| formula | symmetry | case | theory | average Ir 4f7/2 screening shift [eV] |
|---|---|---|---|---|
| aluminum iridium oxide (Al$_2$IrO$_6$) | P4$_2$/mnm | element: Ir | r2SCAN | -0.10 |